First-principles data

rVV10 predicts that hexagonal AlN in No. 187 has a density of 2.645 g/cm³, a mean distance to the nearest neighbour of 1.817 Å, a lattice constant a of 3.147 Å, a lattice constant c of 6.002 Å and a mean distance from the Al site to its 3 nearest neighbours of 1.817 Å. In the lab, AlN (phase not stated) shows a density of 3.26 g/cm³ (298 K, hexagonal).

DFT (PBE) gives monoclinic VMo2Ta3C6 in No. 6 ((100) in-plane biaxial strain of -1.5%) a calculated band gap of 0.00 eV.

MS2 gives hexagonal GeS in No. 186 (remark: doubtful: it includes the strain energy of another functional's geometry) an energy relative to the Pnma structure of 219.9 meV/atom.

DFT (PBEsol) predicts that monoclinic YScLa2O6 in No. 14 has a mean distance from the Y site to its 6 nearest neighbours of 2.235 Å.

optB88-vdW predicts that monoclinic Ni2PtCoSi4 in No. 6 (+2% strain along [001], no Poisson relaxation) has a density of states within about 0.2 eV of the Fermi level of 0.292 states/eV per atom.

DFT (PBE) gives hexagonal SnGe3Br8 in No. 187 a mean electron effective mass of 1.11 electron masses.

LAK predicts that CsLiPb2Cl6 in P4/mmm (remark: doubtful: it includes the strain energy of another functional's geometry) has a formation energy of -1.61 eV per atom.

DFT-LDA predicts that tetragonal CuI in No. 129 (+1% [110] uniaxial strain) has an energy relative to the unstrained cell of 0.146 meV/atom and a uniaxial stress, positive in tension of 0.041 GPa.

PET-OMat-S (machine-learned potential) predicts that Co2Cu in P-3m1 (+3% biaxial strain in the (0001) plane) has a volume of 11.6 Å³ per atom.

DFT (PBEsol) predicts that trigonal Zn2Be2S3Se in No. 156 has a formation energy of -0.85 eV per atom.

DFT (PBE) predicts that a 2D sheet of FeBr2 has a lowest optical phonon at the zone centre (negative if imaginary) of 93.48 cm⁻¹.

DFT (PBE) gives Ti2NbRu4Al in R-3m a formation energy of -0.69 eV per atom.

optB86b-vdW gives cubic TiCo in No. 221 a density of states within about 0.2 eV of the Fermi level of 1.095 states/eV per atom, a mean Fermi velocity of 3.180 10⁵ m/s, a spin polarisation near the Fermi level of 16.16 % and a largest spin moment on one atom of 0.755 μB.

DFT (PBE) gives rhombohedral Al3BiO6 in No. 146 (at the lattice parameters of InAl3O6) a mean distance to the nearest neighbour of 1.909 Å and a mean distance from the Bi site to its 6 nearest neighbours of 2.372 Å.

MACE-MPA-0 (machine-learned potential) gives tetragonal Ta in No. 139 a highest zone-centre vibration of the computed cell of 138.3 cm⁻¹.

Stillinger-Weber (force field) predicts that trigonal ZnCd2SeTe2 in No. 156 has a shear modulus (Hill average) of 22.81 GPa, a Young's modulus (Hill average) of 59.25 GPa, an elastic constant C11 of 83.67 GPa, an elastic constant C12 of 34.42 GPa, an elastic constant C13 of 30.86 GPa and an elastic constant C33 of 82.46 GPa.

PET-OMAD-S (machine-learned potential) gives Zn4NSbBr2 in I-4m2 (remark: without LO-TO splitting) a highest zone-center phonon frequency of 650 cm⁻¹.

DFT (PBE) gives hexagonal HfSi in No. 194 (pressure: 3 GPa) a calculated band gap of 0.00 eV.

PET-OMAD-S (machine-learned potential) gives tetragonal Y4Pd4SiBi in No. 83 a formation energy of -0.87 eV per atom.

PBE0 gives Pb2ZrTiO6 in P4/mmm a calculated band gap of 4.08 eV.

DFT (PBE) gives V2O5 in I4/mmm (on the lattice of Ta2O5) a mean distance to the nearest neighbour of 1.921 Å and a mean distance from the V site to its 5 nearest neighbours of 1.932 Å.

DFT (PBEsol) predicts that trigonal Pb5C3Ge2 in No. 156 has a density of states within about 0.2 eV of the Fermi level of 0.276 states/eV per atom.

DFT (PBE) gives NiAg3 in Pm-3m (on the lattice of PtAg3) (remark: doubtful) a density of states within about 0.2 eV of the Fermi level of 0.528 states/eV per atom and a mean Fermi velocity of 4.667 10⁵ m/s.

PBE+D3(BJ) predicts that trigonal GePtS2Se2 in No. 156 has a volume of 20.1 Å³ per atom.

MACE-MPA-0 (machine-learned potential) gives tetragonal Hg2LiSi2 in No. 127 a formation energy of 0.23 eV per atom.

MACE-MPA-0 (machine-learned potential) predicts that rhombohedral NbTaAg2O6 in No. 146 ((0001) in-plane biaxial strain of -1%) has a volume of 12.5 Å³ per atom.

HSE06 hybrid DFT gives trigonal HgCdSeTe in No. 156 (-1.5% [0001] uniaxial strain) a calculated band gap of 0.30 eV.

DFT-LDA predicts that tetragonal Ti2LaKO6 in No. 123 ((100) in-plane biaxial strain of -1.5%) has a mean electron effective mass of 0.57 electron masses.

DFT (PBE) gives hexagonal InAgAu2 in No. 187 (remark: doubtful: it includes the strain energy of another functional's geometry) a formation energy of -0.05 eV per atom.

DFT-LDA gives monoclinic ZrO2 (+2% [001] uniaxial strain) a mean electron effective mass of 1.58 electron masses.

DFT (PBEsol) gives Cu2AlBC2 in P-6m2 a volume of 9.9 Å³ per atom.

DFT (PBEsol) gives tetragonal GeSi5 in No. 119 (remark: without LO-TO splitting) a highest zone-center phonon frequency of 496 cm⁻¹.